DFT results

Q: What does r2SCAN meta-GGA give for the (110) surface of orthorhombic Mg6Ir (space group Cmcm) (Mg termination above 2 Mg)?
A: The mean tensile surface stress (τ11 + τ22)/2 is 0.4 N/m.

Task: estimate the r2SCAN meta-GGA result for the (011) surface of orthorhombic Cu7Ag (space group Pmmm) (a half-occupied layer of Cu termination above Cu, Cu, Cu and Ag).
Answer: mean tensile surface stress (τ11 + τ22)/2 1.6 N/m

Task: estimate the r2SCAN meta-GGA result for the (001) surface of orthorhombic TiCoP (space group Pnma) (Ti termination above P).
Answer: mean tensile surface stress (τ11 + τ22)/2 3.0 N/m

Q: What does r2SCAN meta-GGA give for the (010) surface of orthorhombic manganese tetraboride (space group Pnnm) (B termination above B and Mn)?
A: The mean tensile surface stress (τ11 + τ22)/2 is 5.3 N/m.